{"formula": "F diffusion along the Σ3 (112)[1-10] symmetric tilt grain boundary in bcc W", "xc": "r2SCAN", "remark": "this method missed its lab check", "diffusion barrier of interstitial F along [1-10] [eV]": 1.06, "diffusion barrier of interstitial F along [11-1] [eV]": 0.96}